Relaxed structures from a DFT study of these cases:
- an N vacancy with added H near the interface of Si3N4 on Si(001)
- an N vacancy near the interface of Si3N4 on Si(001)

They can include metastable forms and reference structures, such as a clean host or a free molecule. Learned potentials proposed many of the starting structures, and made any amorphous part.

A periodic cell (H19N71Si163), relaxed in r2SCAN:
253
Lattice="11.5491 0 0 0 11.5491 0 0.5542 0.4135 28.1478" pbc="T T T"
N 6.869 3.521 0.027
Si 6.57 8.942 0.039
N 11.403 5.026 0.089
N 6.555 10.632 0.104
H 0.102 5.993 0.263
N 4.045 3.923 0.475
N 4.159 0.197 0.569
Si 9.703 0.456 0.776
Si 9.932 4.543 0.977
Si 9.722 8.466 0.976
Si 2.484 3.456 1.151
Si 5.65 3.788 1.214
Si 2.552 11.511 1.238
Si 2.817 7.721 1.322
Si 5.65 11.401 1.402
Si 5.214 7.826 1.539
Si 9.968 2.358 2.21
Si 2.126 5.661 2.34
Si 9.77 6.382 2.371
Si 5.887 5.802 2.504
Si 9.631 10.209 2.479
Si 5.994 1.905 2.573
Si 2.163 9.632 2.574
Si 2.27 1.798 2.705
Si 5.721 9.67 2.924
Si 8.036 2.158 3.72
Si 0.184 6.054 3.697
Si 0.2 2.141 3.784
Si 7.873 6.05 3.768
Si 0.098 9.883 3.764
Si 3.966 5.771 3.883
Si 7.826 9.848 3.95
Si 4.147 1.928 4.053
Si 3.842 9.733 4.214
Si 0.178 4.106 5.104
Si 7.925 4.078 5.111
Si 0.163 7.925 5.138
Si 0.162 0.222 5.193
Si 7.89 0.269 5.223
Si 7.85 7.886 5.239
Si 4.043 3.927 5.297
Si 3.946 7.7 5.315
Si 4.001 0.12 5.491
Si 9.823 4.061 6.51
Si 9.805 7.862 6.55
Si 9.805 0.18 6.597
Si 2.058 4.032 6.559
Si 6.015 4.034 6.555
Si 2.016 7.849 6.61
Si 5.925 7.842 6.596
Si 2.009 0.203 6.687
Si 6.008 0.188 6.681
Si 9.805 2.154 7.909
Si 9.805 5.952 7.93
Si 9.797 9.771 7.948
Si 2.032 2.156 7.983
Si 5.97 2.151 7.974
Si 2.046 5.934 7.957
Si 5.959 5.935 7.954
Si 2.058 9.769 7.975
Si 5.963 9.76 7.972
Si 4.002 2.161 9.291
Si 7.902 2.156 9.308
Si 11.677 2.156 9.343
Si 11.7 5.936 9.334
Si 4.002 5.962 9.284
Si 7.879 5.955 9.303
Si 7.875 9.747 9.335
Si 4.01 9.781 9.305
Si 11.704 9.75 9.351
Si 4.006 0.194 10.593
Si 7.88 0.193 10.596
Si 11.7 0.183 10.623
Si 3.992 4.075 10.679
Si 7.872 4.074 10.703
Si 11.701 4.065 10.738
Si 7.859 7.826 10.731
Si 11.711 7.822 10.744
Si 4.005 7.853 10.698
Si 5.941 0.234 11.918
Si 2.088 0.218 11.951
Si 5.914 4.091 12.037
Si 9.782 11.686 11.965
Si 2.098 4.087 12.087
Si 9.779 4.079 12.086
Si 2.105 7.838 12.115
Si 5.911 7.839 12.099
Si 9.776 7.792 12.103
Si 5.875 2.136 13.311
Si 9.774 2.072 13.27
Si 9.777 9.769 13.346
Si 2.063 9.868 13.318
Si 5.976 9.884 13.275
Si 2.123 2.116 13.35
Si 2.125 5.936 13.591
Si 5.877 5.918 13.553
Si 9.778 5.926 13.587
Si 7.831 2.019 14.554
Si 11.697 2.058 14.59
Si 4.039 10.031 14.555
Si 7.858 9.754 14.691
Si 11.693 9.797 14.694
Si 4.01 2.218 14.774
Si 7.795 5.845 14.931
Si 11.74 5.944 14.968
Si 4.017 5.923 15.095
Si 4.147 8.212 15.934
Si 7.839 11.723 15.969
Si 11.6 11.748 15.994
Si 4.022 0.301 16.093
Si 7.807 3.74 16.104
Si 11.657 3.829 16.097
Si 7.781 7.873 16.15
Si 11.841 7.996 16.219
Si 3.97 3.822 16.568
H 9.62 9.814 17.131
Si 1.978 0.28 17.304
Si 9.684 0.711 17.323
Si 9.741 3.178 17.303
Si 9.757 8.326 17.299
Si 2.385 8.672 17.336
Si 6.002 11.693 17.423
Si 5.909 8.51 17.46
Si 6.112 3.181 17.683
Si 1.77 3.399 17.706
N 6.026 10.109 18.193
N 2.156 10.278 18.163
N 1.598 1.687 18.414
N 6.222 1.53 18.496
N 2.777 7.473 18.54
H 6.351 6.586 18.738
N 5.655 7.327 18.705
N 9.718 3.993 18.902
N 1.268 4.597 18.93
H 11.593 7.329 18.897
N 6.54 4.287 18.991
H 6.71 10.079 18.958
N 3.942 5.093 19.421
Si 4.178 6.816 19.393
N 11.201 9.917 19.399
Si 9.98 11.171 19.44
Si 1.367 7.438 19.54
Si 9.888 8.713 19.609
Si 8.123 4.042 19.712
Si 11.266 4.277 19.747
Si 1.316 10.171 19.676
Si 0.788 1.443 19.975
H 2.763 0.346 20.123
N 8.835 10.073 20.147
Si 5.216 4.197 20.227
Si 6.281 1.626 20.308
Si 2.397 4.989 20.273
N 10.786 0.777 20.375
N 1.723 8.842 20.549
N 0.482 2.958 20.612
N 1.893 11.664 20.622
N 4.869 2.573 20.693
N 7.676 2.626 20.687
H 10.197 1.504 20.788
N 1.697 6.441 20.818
H 4.069 9.831 20.924
N 9.357 7.742 20.968
N 8.359 5.04 21.115
H 6.215 8.536 21.061
N 4.173 7.182 21.159
N 10.94 5.07 21.274
N 5.946 0.448 21.483
Si 2.62 7.785 21.538
H 6.531 5.611 21.562
Si 8.421 9.182 21.598
N 5.715 5.016 21.667
Si 9.589 6.134 21.685
N 6.716 9.12 21.728
N 3.028 4.556 21.83
N 4.09 10.034 21.921
Si 11.271 3.488 22.041
Si 8.267 3.567 22.016
Si 4.436 1.707 22.225
Si 4.287 5.748 22.218
N 9.789 2.756 22.344
Si 5.781 10.478 22.252
Si 3.04 11.334 22.387
H 11.603 8.809 22.545
Si 2.641 3.193 22.815
H 11.05 11.57 22.794
N 11.32 7.981 23.057
N 2.426 8.054 23.138
N 0.892 3.027 23.166
N 9.002 9.524 23.234
N 9.308 6.405 23.423
N 8.011 3.781 23.727
N 8.222 0.925 23.846
N 5.291 1.925 23.819
Si 9.834 8.069 23.845
N 2.196 10.805 23.846
N 10.932 11.493 23.804
Si 9.127 2.385 23.89
N 4.24 5.96 23.936
Si 1.104 7.418 23.935
N 6.082 10.749 23.978
N 1.349 5.786 24.118
Si 9.246 11.066 24.172
H 4.469 7.865 24.285
Si 6.544 0.841 24.39
N 3.059 3.566 24.434
Si 2.709 9.18 24.376
Si 8.415 5.304 24.489
H 0.605 5.276 24.587
Si 0.505 2.752 24.798
Si 2.832 5.236 24.773
N 4.329 8.756 24.756
Si 0.842 11.531 24.771
N 7.067 6.276 24.896
N 10.333 2.505 25.023
Si 5.516 5.619 25.03
Si 4.445 2.788 25.086
N 1.416 8.406 25.346
Si 5.583 9.739 25.291
N 1.325 1.476 25.52
N 10.113 8.381 25.568
N 5.254 4.12 25.8
N 8.829 10.825 25.849
N 11.979 4.069 25.895
N 9.144 4.854 26.013
N 6.571 0.984 26.148
N 11.919 10.701 26.14
Si 10.341 3.689 26.231
N 7.003 8.822 26.29
Si 11.677 9.026 26.271
N 3.924 1.74 26.354
Si 8.836 9.217 26.361
N 2.827 5.364 26.517
Si 6.797 7.055 26.453
N 4.751 10.572 26.499
N 5.226 6.498 26.588
Si 5.04 0.623 26.989
Si 2.307 1.717 26.953
H 4.055 10.022 26.986
Si 7.995 11.932 27.002
Si 4.457 5.052 27.081
Si 1.43 4.577 27.163
H 10.303 3.225 27.616
Si 8.607 5.058 27.678
N 7.831 6.567 27.69
Si 11.999 11.075 27.82
N 9.023 1.326 27.878
N 2.057 3.183 27.948
H 2.989 8.321 28.04
N 11.608 9.25 28.033
N 2.031 11.883 28.004
H 7.755 2.963 28.114
H 8.422 7.296 28.077
N 8.853 8.999 28.071

A periodic cell (H19N71Si163, charge +2), relaxed in HSE06:
253
Lattice="11.5491 0 0 0 11.5491 0 0.5542 0.4135 28.1478" pbc="T T T"
N 6.824 3.546 0.002
N 11.372 4.999 0.107
Si 6.574 8.958 0.05
N 6.532 10.646 0.086
H 0.099 5.948 0.324
N 4.142 0.227 0.546
N 4.048 3.917 0.507
Si 9.697 0.443 0.762
Si 9.91 4.525 1.018
Si 9.73 8.463 0.961
Si 2.477 3.456 1.17
Si 5.656 3.795 1.248
Si 2.538 11.516 1.228
Si 2.824 7.726 1.34
Si 5.63 11.419 1.393
Si 5.218 7.832 1.554
Si 9.958 2.335 2.219
Si 2.129 5.666 2.352
Si 9.768 6.385 2.378
Si 5.894 5.812 2.523
Si 9.641 10.204 2.466
Si 5.994 1.903 2.585
Si 2.171 9.64 2.578
Si 2.258 1.789 2.71
Si 5.719 9.688 2.919
Si 8.035 2.147 3.732
Si 0.184 6.053 3.703
Si 0.192 2.137 3.792
Si 7.878 6.053 3.783
Si 0.104 9.887 3.764
Si 3.969 5.772 3.891
Si 7.831 9.852 3.94
Si 4.142 1.928 4.056
Si 3.845 9.741 4.218
Si 0.177 4.105 5.107
Si 7.93 4.074 5.115
Si 0.166 7.929 5.138
Si 0.163 0.219 5.199
Si 7.896 0.263 5.229
Si 7.853 7.895 5.239
Si 4.045 3.926 5.302
Si 3.949 7.705 5.314
Si 4.005 0.123 5.497
Si 9.826 4.058 6.516
Si 9.809 7.863 6.55
Si 9.808 0.177 6.605
Si 2.059 4.031 6.56
Si 6.02 4.031 6.558
Si 5.929 7.844 6.596
Si 2.02 7.85 6.609
Si 2.011 0.203 6.69
Si 6.013 0.185 6.685
Si 9.809 2.151 7.914
Si 9.809 5.952 7.93
Si 5.977 2.149 7.977
Si 2.036 2.156 7.984
Si 2.05 5.934 7.954
Si 5.967 5.935 7.953
Si 2.063 9.768 7.974
Si 5.968 9.757 7.975
Si 9.803 9.768 7.952
Si 4.007 2.158 9.289
Si 7.909 2.155 9.314
Si 11.682 2.154 9.345
Si 11.706 5.936 9.332
Si 4.006 5.96 9.279
Si 7.886 5.954 9.307
Si 7.881 9.742 9.338
Si 4.014 9.777 9.305
Si 11.712 9.746 9.351
Si 4.011 0.19 10.59
Si 7.888 0.188 10.597
Si 11.709 0.179 10.619
Si 3.998 4.075 10.674
Si 7.881 4.072 10.709
Si 11.71 4.064 10.735
Si 4.011 7.848 10.695
Si 7.87 7.823 10.737
Si 11.72 7.819 10.743
Si 2.095 0.212 11.948
Si 5.946 0.226 11.913
Si 5.916 4.091 12.034
Si 9.794 11.678 11.962
Si 2.106 4.084 12.084
Si 9.794 4.078 12.088
Si 2.112 7.833 12.114
Si 5.916 7.833 12.095
Si 9.792 7.791 12.109
Si 2.13 2.111 13.343
Si 5.881 2.13 13.3
Si 9.798 2.065 13.264
Si 2.068 9.862 13.315
Si 5.981 9.875 13.271
Si 9.797 9.77 13.354
Si 2.129 5.931 13.59
Si 5.882 5.917 13.552
Si 9.798 5.923 13.591
Si 7.846 2.014 14.526
Si 4.043 10.022 14.55
Si 11.715 2.042 14.595
Si 7.865 9.746 14.677
Si 11.714 9.799 14.71
Si 4.018 2.193 14.764
Si 7.808 5.85 14.92
Si 11.757 5.939 14.984
Si 4.019 5.93 15.091
Si 7.855 11.722 15.937
Si 4.123 8.22 15.951
Si 11.653 11.746 16.021
Si 4.018 0.284 16.098
Si 7.844 3.734 16.072
Si 11.673 3.809 16.104
Si 7.79 7.873 16.143
Si 11.855 7.998 16.236
Si 3.965 3.811 16.532
H 9.633 9.825 17.148
Si 9.697 0.678 17.289
Si 9.754 3.138 17.294
Si 9.766 8.33 17.294
Si 2.014 0.273 17.383
Si 5.912 8.518 17.435
Si 2.373 8.708 17.379
Si 6.015 11.673 17.373
Si 6.129 3.192 17.614
Si 1.781 3.346 17.715
N 6.073 10.112 18.175
N 2.161 10.286 18.25
N 6.214 1.524 18.479
N 1.673 1.68 18.497
N 2.774 7.472 18.564
N 5.653 7.343 18.698
H 6.381 6.641 18.764
N 9.725 3.953 18.912
N 6.575 4.298 18.945
N 1.28 4.557 18.943
H 11.583 7.298 18.916
H 6.843 10.076 18.85
N 3.958 5.091 19.428
Si 4.183 6.833 19.373
N 11.211 9.896 19.445
Si 9.991 11.143 19.39
Si 1.359 7.442 19.551
Si 9.897 8.706 19.602
Si 8.148 4.053 19.697
Si 11.277 4.242 19.743
Si 1.323 10.214 19.781
H 4.067 2.241 20.04
Si 0.826 1.394 20.05
Si 5.291 4.271 20.143
N 8.825 10.064 20.12
Si 6.346 1.605 20.217
Si 2.398 4.987 20.234
N 10.743 0.822 20.264
H 10.128 1.595 20.479
N 4.833 2.577 20.631
N 1.71 8.817 20.576
N 7.601 2.667 20.695
N 0.454 2.934 20.651
N 1.721 6.422 20.825
H 4.081 10.034 20.838
N 1.746 11.62 20.809
N 9.351 7.746 20.975
H 6.244 8.619 20.987
N 8.332 5.043 21.114
N 4.207 7.159 21.156
N 10.905 5.054 21.261
N 5.926 0.489 21.481
Si 2.657 7.781 21.511
H 6.563 5.514 21.6
Si 8.435 9.198 21.581
N 5.718 4.949 21.653
Si 9.569 6.142 21.683
N 6.713 9.162 21.708
N 3.026 4.491 21.805
N 4.052 10.164 21.85
Si 11.123 3.458 22
Si 8.2 3.592 22.041
Si 4.67 1.514 22.219
Si 4.321 5.739 22.203
Si 2.833 11.387 22.199
N 9.678 2.732 22.35
Si 5.749 10.457 22.272
H 11.639 8.588 22.404
H 11.037 11.582 22.781
N 11.342 7.856 23.04
Si 2.075 4.071 23.108
N 2.467 8.016 23.117
N 0.69 3.15 23.222
N 9.035 9.525 23.212
N 9.283 6.4 23.416
N 8.196 0.924 23.847
N 5.308 1.955 23.782
N 7.962 3.806 23.753
Si 9.85 8.059 23.824
N 2.174 10.816 23.773
N 10.915 11.55 23.792
Si 9.066 2.399 23.918
N 4.32 5.969 23.925
Si 1.158 7.349 23.892
N 6.057 10.767 23.973
N 1.529 5.639 24.062
Si 9.25 11.072 24.166
H 4.474 7.885 24.263
Si 2.7 9.197 24.325
Si 6.554 0.836 24.42
N 3.014 3.609 24.414
Si 8.424 5.323 24.513
H 0.826 5.193 24.717
N 4.324 8.781 24.715
Si 0.842 11.521 24.732
Si 11.938 2.725 24.852
Si 3.047 5.268 24.942
N 7.093 6.295 24.935
Si 4.382 2.77 25.041
N 10.246 2.528 25.079
Si 5.568 5.626 25.058
N 1.419 8.321 25.302
Si 5.579 9.74 25.3
N 1.291 1.48 25.496
N 10.114 8.388 25.538
N 5.137 4.14 25.77
N 8.82 10.832 25.833
N 11.958 4.106 25.884
N 9.134 4.895 26.042
N 6.553 0.998 26.147
N 11.981 10.654 26.093
Si 11.685 8.991 26.241
N 3.893 1.707 26.283
Si 10.311 3.731 26.279
N 6.997 8.838 26.277
Si 8.838 9.226 26.35
Si 6.808 7.083 26.486
N 4.737 10.57 26.492
N 2.819 5.423 26.614
N 5.243 6.485 26.595
Si 2.29 1.703 26.94
Si 5.022 0.62 26.984
H 4.057 10.017 26.995
Si 7.992 11.938 27.008
Si 4.468 5.066 27.147
Si 1.407 4.564 27.198
H 10.325 3.229 27.651
Si 8.584 5.082 27.717
N 7.825 6.597 27.727
Si 11.996 11.053 27.783
N 9.024 1.334 27.862
N 2.077 3.174 27.92
N 11.601 9.238 27.991
N 2.02 11.878 27.984
H 7.713 2.992 28.085
H 8.418 7.322 28.116
H 3.004 8.326 28.055
N 8.854 9.018 28.054

A periodic cell (H19N71Si163, charge +1, net moment 1 μB), relaxed in HSE06:
253
Lattice="11.5491 0 0 0 11.5491 0 0.5542 0.4135 28.1478" pbc="T T T"
N 6.863 3.53 0.029
Si 6.558 8.941 0.038
N 11.404 5.008 0.099
N 6.529 10.631 0.093
H 0.096 5.976 0.264
N 4.046 3.925 0.475
N 4.147 0.198 0.568
Si 9.694 0.453 0.783
Si 9.928 4.542 0.988
Si 9.716 8.472 0.965
Si 2.487 3.458 1.156
Si 5.649 3.794 1.221
Si 2.541 11.512 1.242
Si 2.821 7.722 1.347
Si 5.638 11.403 1.404
Si 5.214 7.826 1.556
Si 9.962 2.356 2.216
Si 2.13 5.659 2.35
Si 9.774 6.387 2.37
Si 5.891 5.802 2.514
Si 9.633 10.208 2.479
Si 5.99 1.906 2.576
Si 2.168 9.636 2.588
Si 2.268 1.799 2.71
Si 5.723 9.675 2.929
Si 8.034 2.156 3.725
Si 0.187 6.054 3.701
Si 0.198 2.143 3.788
Si 7.879 6.051 3.774
Si 0.1 9.884 3.77
Si 3.97 5.771 3.89
Si 7.83 9.85 3.954
Si 4.147 1.929 4.059
Si 3.847 9.739 4.224
Si 0.18 4.107 5.108
Si 7.93 4.078 5.115
Si 0.168 7.926 5.141
Si 0.164 0.224 5.197
Si 7.895 0.27 5.229
Si 7.856 7.888 5.242
Si 4.048 3.927 5.304
Si 3.952 7.701 5.317
Si 4.008 0.124 5.5
Si 9.827 4.06 6.517
Si 9.81 0.181 6.604
Si 2.061 4.033 6.562
Si 6.022 4.035 6.561
Si 5.932 7.843 6.599
Si 2.023 7.85 6.612
Si 9.811 7.861 6.554
Si 2.013 0.205 6.691
Si 6.015 0.189 6.689
Si 9.812 2.154 7.917
Si 9.812 5.952 7.935
Si 2.038 2.158 7.987
Si 5.979 2.152 7.981
Si 2.053 5.936 7.959
Si 5.97 5.936 7.959
Si 2.066 9.77 7.976
Si 5.972 9.759 7.977
Si 9.806 9.77 7.953
Si 4.009 2.162 9.294
Si 7.911 2.158 9.318
Si 11.685 2.156 9.349
Si 11.71 5.938 9.337
Si 4.009 5.963 9.285
Si 7.889 5.956 9.313
Si 7.884 9.744 9.341
Si 4.018 9.779 9.307
Si 11.714 9.749 9.353
Si 4.016 0.193 10.595
Si 7.891 0.191 10.601
Si 11.712 0.181 10.624
Si 4.001 4.078 10.681
Si 7.884 4.075 10.714
Si 11.714 4.067 10.742
Si 7.873 7.826 10.742
Si 11.723 7.822 10.749
Si 4.015 7.852 10.701
Si 5.95 0.229 11.919
Si 2.1 0.215 11.953
Si 5.92 4.094 12.042
Si 9.796 11.681 11.966
Si 2.11 4.088 12.092
Si 9.797 4.082 12.094
Si 2.116 7.837 12.121
Si 5.92 7.836 12.101
Si 9.794 7.795 12.115
Si 2.136 2.114 13.349
Si 5.886 2.134 13.308
Si 9.802 2.068 13.267
Si 2.074 9.866 13.323
Si 5.986 9.879 13.277
Si 9.798 9.773 13.36
Si 2.134 5.936 13.598
Si 5.886 5.921 13.561
Si 9.8 5.927 13.599
Si 7.852 2.019 14.533
Si 11.719 2.045 14.596
Si 4.049 10.026 14.559
Si 7.867 9.749 14.689
Si 11.715 9.802 14.713
Si 4.023 2.2 14.774
Si 7.812 5.853 14.931
Si 11.76 5.943 14.99
Si 4.024 5.932 15.102
Si 7.861 11.729 15.944
Si 4.128 8.224 15.96
Si 11.656 11.751 16.024
Si 4.027 0.289 16.106
Si 7.85 3.737 16.082
Si 11.68 3.81 16.106
Si 7.79 7.877 16.159
Si 11.854 8.004 16.24
Si 3.974 3.814 16.548
H 9.636 9.834 17.136
Si 9.704 0.685 17.297
Si 9.764 3.143 17.303
Si 9.769 8.342 17.306
Si 2.018 0.275 17.386
Si 2.373 8.712 17.382
Si 6.025 11.689 17.388
Si 5.911 8.526 17.453
Si 6.141 3.193 17.632
Si 1.785 3.352 17.721
N 6.08 10.124 18.177
N 2.16 10.288 18.247
N 6.229 1.531 18.49
N 1.679 1.679 18.494
N 2.771 7.478 18.556
N 5.644 7.372 18.729
H 6.388 6.692 18.835
N 9.738 3.952 18.915
N 6.586 4.308 18.948
N 1.28 4.566 18.933
H 11.59 7.31 18.91
H 6.834 10.089 18.87
N 3.955 5.108 19.405
Si 4.168 6.845 19.394
N 11.215 9.911 19.446
Si 9.999 11.161 19.406
Si 1.363 7.437 19.555
Si 9.901 8.722 19.615
Si 8.155 4.055 19.701
Si 11.288 4.245 19.756
Si 1.33 10.209 19.785
H 4.092 2.257 19.985
Si 0.842 1.395 20.057
Si 5.283 4.291 20.138
N 8.833 10.082 20.129
Si 6.334 1.624 20.249
Si 2.398 4.977 20.244
N 10.755 0.843 20.267
H 10.152 1.607 20.546
N 4.839 2.603 20.592
N 1.717 8.812 20.574
N 7.628 2.663 20.7
N 0.51 2.945 20.651
N 1.714 6.413 20.822
N 1.754 11.612 20.809
H 4.067 9.962 20.857
N 9.346 7.756 20.974
H 6.233 8.662 20.964
N 8.353 5.05 21.109
N 4.176 7.149 21.174
N 10.929 5.059 21.268
N 5.862 0.527 21.499
Si 2.622 7.762 21.544
N 5.714 4.964 21.648
H 6.557 5.53 21.612
Si 8.423 9.211 21.587
Si 9.59 6.149 21.687
N 6.702 9.201 21.688
N 3.037 4.474 21.789
N 4.046 10.131 21.861
Si 11.235 3.483 22.038
Si 8.258 3.593 22.029
Si 4.288 5.71 22.207
Si 2.829 11.342 22.207
Si 4.556 1.578 22.256
N 9.756 2.762 22.343
Si 5.731 10.489 22.273
H 11.61 8.753 22.501
Si 2.524 3.238 22.835
H 11.035 11.579 22.79
N 11.322 7.955 23.053
N 2.434 8.056 23.138
N 0.84 3.039 23.192
N 9 9.534 23.223
N 9.29 6.413 23.419
N 7.994 3.795 23.731
N 8.209 0.93 23.843
N 5.301 1.928 23.811
Si 9.833 8.077 23.833
N 2.168 10.836 23.788
N 10.912 11.525 23.799
Si 9.108 2.393 23.894
N 4.241 5.928 23.915
Si 1.115 7.421 23.942
N 6.068 10.764 23.975
N 1.37 5.782 24.12
Si 9.243 11.071 24.173
H 4.45 7.887 24.263
Si 2.697 9.223 24.342
Si 6.559 0.835 24.418
N 3.066 3.538 24.401
Si 8.409 5.319 24.496
H 0.626 5.274 24.594
N 4.32 8.785 24.717
Si 12.013 2.741 24.83
Si 2.843 5.223 24.777
Si 0.831 11.537 24.752
N 7.053 6.277 24.894
N 10.301 2.523 25.035
Si 5.509 5.614 25.029
Si 4.439 2.772 25.094
N 1.412 8.435 25.326
Si 5.579 9.738 25.294
N 1.318 1.479 25.516
N 10.105 8.399 25.551
N 5.236 4.111 25.787
N 8.806 10.828 25.84
N 11.964 4.071 25.901
N 9.135 4.878 26.016
N 11.913 10.716 26.125
N 6.56 0.987 26.154
Si 10.321 3.71 26.246
N 3.916 1.719 26.339
N 6.988 8.824 26.278
Si 11.666 9.045 26.255
Si 8.823 9.221 26.354
N 2.826 5.335 26.508
Si 6.781 7.058 26.451
N 4.741 10.566 26.495
N 5.21 6.487 26.57
Si 5.033 0.609 27.001
Si 2.301 1.708 26.958
H 4.05 10.012 26.983
Si 7.989 11.929 27.014
Si 4.454 5.039 27.083
Si 1.425 4.561 27.172
H 10.268 3.22 27.623
Si 8.595 5.073 27.688
N 7.81 6.578 27.69
Si 11.986 11.08 27.811
N 9.016 1.318 27.884
N 2.066 3.174 27.945
N 11.591 9.264 28.011
N 2.021 11.88 28.005
H 7.754 2.975 28.12
H 8.398 7.311 28.072
H 2.996 8.323 28.065
N 8.84 9.002 28.06
